Calculated properties

* the gas-phase dissociative ionization e⁻ + TiCp(NMe2) → Ti(NMe2)⁺ + Cp + 2 e⁻: CCSD(T)//ωB97X-D3(BJ) (remark: not checked against measurements) thermochemical threshold at 0 K 10.54 eV
* gas-phase dissociative electron attachment e⁻ + BMe2Ph → BMe2⁻ + Ph: PBE0-D3(BJ)//ωB97X-D3(BJ) (remark: not checked against measurements) thermochemical threshold at 0 K 4.93 eV
* gas-phase ion-pair formation e⁻ + Ti(NMe2)3(SMe) → Ti(NMe2)2(SMe)⁻ + NMe2⁺ (rearranged) + e⁻: r²SCAN-D4//ωB97X-D3(BJ) (remark: not checked against measurements) thermochemical threshold at 0 K 8.89 eV
* the gas-phase ion-pair formation e⁻ + AsCl2(SMe) → AsCl2⁻ + SMe⁺ (rearranged) + e⁻: PBE0-D3(BJ)//ωB97X-D3(BJ) (remark: not checked against measurements; a ground state's spin is unsure) thermochemical threshold at 0 K 8.82 eV
* gas-phase dissociative electron attachment e⁻ + ScCl2(NHtBu) → ScCl2 + NHtBu⁻: B2GP-PLYP-D3(BJ)//ωB97X-D3(BJ) (remark: not checked against measurements) thermochemical threshold at 0 K 3.68 eV
* gas-phase ion-pair formation e⁻ + ZrH(iPr)3 → ZrH(iPr)2⁺ (rearranged) + iPr⁻ + e⁻: r²SCAN-D4//ωB97X-D3(BJ) (remark: not checked against measurements) thermochemical threshold at 0 K 8.12 eV
* the gas-phase ion-pair formation e⁻ + InMe2(nBu) → InMe(nBu)⁺ + CH3⁻ + e⁻: CCSD(T)//ωB97X-D3(BJ) (remark: not checked against measurements) thermochemical threshold at 0 K 8.23 eV
* gas-phase dissociative electron attachment e⁻ + AlMe2(OSiMe3) → AlMe2 + OSiMe3⁻: CCSD(T)//ωB97X-D3(BJ) (remark: not checked against measurements) thermochemical threshold at 0 K 2.95 eV
* gas-phase ion-pair formation e⁻ + RhCp(C2H4) → Rh(C2H4)⁺ + Cp⁻ + e⁻: CCSD(T)//ωB97X-D3(BJ) (remark: not checked against measurements; some of this molecule's thresholds have a large triples correction) thermochemical threshold at 0 K 8.91 eV
* gas-phase dissociative electron attachment e⁻ + Hf(NMe2)3(NSi2H6) → Hf(NMe2)3 + NSi2H6⁻: PBE0-D3(BJ)//ωB97X-D3(BJ) (remark: not checked against measurements) thermochemical threshold at 0 K 2.15 eV
* the gas-phase ion-pair formation e⁻ + MgCp(CF3) → Mg(CF3)⁺ + Cp⁻ + e⁻: ωB97M-V//ωB97X-D3(BJ) (remark: not checked against measurements) thermochemical threshold at 0 K 9.34 eV
* the gas-phase ion-pair formation e⁻ + Zr(OMe)4(SMe2) → Zr(OMe)4⁻ + Me2S⁺ + e⁻: r²SCAN-D4//ωB97X-D3(BJ) (remark: not checked against measurements) thermochemical threshold at 0 K 9.14 eV